DFT results

compound, system, theory, remark, reacting H-H distance at the transition state [Å], reacting Si-O distance at the transition state [Å], reacting O-H distance at the transition state (shortest of 3) [Å], reacting O-H distance at the transition state (longest of 3) [Å], reacting Si-H distance at the transition state [Å]
a-SiO2 (4.1 OH/nm²), "reaction O-H* + SiH2I2 → O-SiHI2* + H2 at a full inhibitor layer of (dimethylamino)trimethylsilane (bound by SiMe3(NMe2) + H* → SiC3H9* + C2H7N; 2.8 per nm²), less one molecule per cell,, supercell area of 1.45 nm²", r2SCAN+rVV10, an unconfirmed saddle; one patch of a glass that a learned potential made; the slab has a lower form, 1.66, 1.81, 0.98, 3.04, 1.52